Simulation summary

Compound, Space group, Case, Method, Remark, Result
O_i near the a-Al2O3/1L-MoS2 interface, -, "0.4 Å into the monolayer MoS2 from interface 1, bonded to 1 S at charge 0, bonded to 2 Al + 1 H at charge -2, Fermi level at the VBM of monolayer MoS2, against O2 molecules", HISS, one site in one model; the defect moves or rebonds away from this site; its depth differs with its charge; not checked against measurements, formation energy (charge -1) 3.32 eV; formation energy (charge -2) 4.69 eV
amorphous In-Ga-Zn oxide (In:Ga:Zn = 1:1:2), -, "Zn atom (neighbours O at 1.83, 1.90 and 1.92 Å; nearest metal Zn at 2.84 Å; 2.75 Å from the defect) at an O vacancy (charge +2; the missing O was bonded to 2 In and 2 Zn; nearest metals Zn at 1.8 Å, In at 2.3 Å, In at 2.3 Å, Zn at 2.8 Å and Ga at 3.3 Å)", DFT (r2SCAN), "not checked against measurements; a learned potential made the glass; without the cell's charged background, about 0.2 eV higher per unit of positive charge; with the core hole its sign may differ", initial-state Zn 1s binding-energy shift (relative to its element's mean in the defect-free film) 1.07 eV; initial-state Zn 1s binding-energy shift (relative to the same atom without the defect) 1.67 eV
clean MgO(100) surface, -, "C atom (bonded to 3 H and C; one of 8 alike) of intact adsorbed Ti(OiPr)4, adsorption density 0.57 nm⁻²", HSE06 ΔSCF on r2SCAN+rVV10 geometries, "its lab check passed, but had no case like this", "core-level C 1s binding energy (from the vacuum level of the adsorbate-free surface, calibrated to one measured line) 289.43 eV"
beta-Si3N4, "P63/m, hexagonal", "pair made of a B-for-Si substitution and a C-for-Si substitution, total spin moment of 1 μB in the 0 charge state and 0 μB in the -1 charge state, with a metastable structure in the -1 charge state", DD-r2SCAN, the pair isn't bound at some charges, mass-weighted displacement ΔQ between the charge states (0/-1) 1.13 amu^½ Å; largest displacement of an atom between the charge states (0/-1) 0.12 Å
Si3N4 with an overlayer of SiO2, -, N atom (bonded to 2 Si at 1.62 to 1.65 Å with an angle of 135°; 3.4 Å from the defect's centre; 2.6 Å into the amorphous Si3N4 from the interface) at a Si dangling bond (backed by two N and one O) with As in place of the Si (charge -1; spin moment 1 μB; 0.1 Å into the amorphous Si3N4 from the interface) in a stack, PBEsol ΔSCF on HSE06 geometries, atoms' shifts narrowly missed their lab check; one small model of the interface, initial-state part of the N 1s shift (relative to the mean line inside the amorphous Si3N4 without the defect) -2.17 eV; final-state (screening) part of the N 1s shift (relative to the mean line inside the amorphous Si3N4 without the defect) -0.01 eV
HCl-loaded (6.1 per nm²) GaN(10-10) with one OH bound to each top Ga and one H bound to each top N, -, A = 0.99 nm² per surface cell, r2SCAN+rVV10, "a rebuilt layer, which a real surface needn't reach", shift of the vacuum level from the unmodified surface (against the potential deep in the slab) 1.16 eV
monolayer GaInS3 in the α-In2Se3 structure with atomic sequence S–Ga–S–In–S from bottom to top, -, "reversed form (fourfold metal above) on the polar form's lattice, polar form being the one with its fourfold metal below", PBEsol with spin-orbit coupling, not checked against measurements, computed band gap 1.58 eV
OH⁻ attack on a GeH2(SiH3)-SiH3 cluster representing SiGe with Ge–Si bond rupture in aqueous medium, -, "1 further explicit water, etchant at 1 mol/L, direct path with no adduct", ωB97M-V/SMD//B3LYP-D4, this method missed its lab check; with so few waters the barrier may be far off; ωB97M-V's barriers for Ge and SiGe are far above those from measured etch rates, gas-phase electronic part of the Gibbs energy barrier at 25 °C -55.5 kJ/mol; continuum solvation part of the Gibbs energy barrier at 25 °C 121.9 kJ/mol; zero-point part of the Gibbs energy barrier at 25 °C -7.6 kJ/mol; thermal enthalpy part of the Gibbs energy barrier at 25 °C 1.6 kJ/mol; entropic (-TΔS) part of the Gibbs energy barrier at 25 °C 36.2 kJ/mol
β-Ga2O3, -, "pair made of an Al-for-Ga substitution and a Zn-for-Ga substitution, charge +1, spin 1, on the Ga site with 4 O at a mean 1.84 Å and the Ga site with 6 O at a mean 2.00 Å, about C1 symmetry, nucleus: Ga with 4 O at 1.82 to 1.92 Å, 1.92 Å from the atom with the most spin", hybrid DFT (HSE06), -, quadrupole coupling eQVzz/h of ⁶⁹Ga 31.1 MHz; field-gradient asymmetry η 0.61; net spin on the atom (in its Voronoi cell) -0.006 electrons; net s spin on the atom (in its PAW sphere) -0.004 electrons; net p spin on the atom (in its PAW sphere) -0.008 electrons; net d spin on the atom (in its PAW sphere) 0.003 electrons
H-covered Ge(001)-2×1, -, "reaction SiH2Cl2(g) + H* → SiHCl2* + H2(g) (exchange with a surface group; the two bonds swap partners) at a surface Sn atom next to Ge, 2.56 nm² cell", transition-state theory on RPBE//r2SCAN+rVV10, not checked against measurements; a lower path may exist, "log10 of the rate of crossing the barrier in s⁻¹ (from the gas at 1 Torr, per free site, 300 °C) -18.9; log10 of the rate of crossing the barrier in s⁻¹ (from the gas at 1 Torr, per free site, 400 °C) -15.8; log10 of the rate of crossing the barrier in s⁻¹ (from the gas at 1 Torr, per free site, 500 °C) -13.4"
non-crystalline In–Ga–Zn oxide with [In]:[Ga]:[Zn] = 3:2:1, -, "H atom (of a hydroxyl; nearest O at 0.984 and 1.86 Å; its O has Zn at 1.97 Å (which has 5 O), Zn at 2.16 Å (4 O), In at 2.22 Å (6 O)) at interstitial H (charge +1; as a hydroxyl; nearest metals Zn at 2.4 Å, In at 2.5 Å, Zn at 2.5 Å, Ga at 2.6 Å and Zn at 2.7 Å)", DFT (r2SCAN), "such values missed their lab check, which had only other elements; a learned potential made the glass", quadrupole coupling C_Q of ²H 0.233 MHz; field-gradient asymmetry η 0.07
reaction Ru(hfac)2(CO)2* → Ru(hfac)(CO)2* + hfac* on Ru(0001) precovered with 5.0 H per nm², -, "1.59 nm² cell, hfac: hexafluoroacetylacetonate", harmonic transition-state theory on RPBE//rev-vdW-DF2, "the search may have missed a lower arrangement of the layer; any barrier to entering the layer is left out; DFT didn't follow the whole path; may be too fast, as any rise to the separated fragments isn't counted", "log10 of the reaction probability per collision from the gas (300 °C, if the layer doesn't block it) -20.2"